Calculated properties

According to GGA-PBEsol, the band of the Hf-N stretch of N bonded to two C and Hf (mixed with the rock of CH3 bonded to N; symmetric N-C stretch of CH3 bonded to N; one mode per cell) at the reacting site before the step O-H* + (O)2Hf(C5H5)(NMe2)* → (O)3Hf(C5H5)* + HNMe2 (earlier: HfCp(NMe2)3 binds at O-H and loses NMe2 as HNMe2, then the grafted group loses NMe2 as HNMe2 to another O-H) on amorphous SiO2 with 4.1 OH per nm² (1.5 nm² cell) (remark: not checked against measurements; one small patch, and a learned potential made the glass; rough, from few k-points) has an infrared intensity (per cell, summed over both in-plane directions) of 43 km/mol.